DFT results

Task: estimate the DFT (PBEsol) result for YSc2N3 (100) [P21/m] (slab thickness = 5.6 Å).
Answer: ionization energy 3.0 eV

Task: estimate the HISS result for NaYTl2Cl6 (11-20) [R-3] (slab thickness = 15.0 Å).
Answer: ionization energy 8.0 eV

Task: estimate the DFT (PBEsol) result for RbLi2F3 (100) [Immm] (slab thickness = 7.7 Å).
Answer: ionization energy 6.9 eV

Q: What does WC give for SrAu2SiSe4 (100) [I222] (slab thickness = 16.4 Å)?
A: The ionization energy is 5.1 eV.

Task: estimate the DFT-LDA result for LiTl2GaF6 (11-20) [P-3m1] (slab thickness = 8.8 Å).
Answer: ionization energy 7.6 eV

Task: estimate the DFT (PBEsol) result for KBiSSe (11-20) [R3m] (slab thickness = 4.2 Å).
Answer: ionization energy 4.5 eV

Task: estimate the DFT-LDA result for Te substituting for Se in a sheet of ScAgP2Se6 (1 in 18).
Answer: ionization energy 5.8 eV

Task: estimate the DFT (PBEsol) result for Pb5SSe3Te (100) [I4mm] (slab thickness = 4.3 Å).
Answer: ionization energy 4.8 eV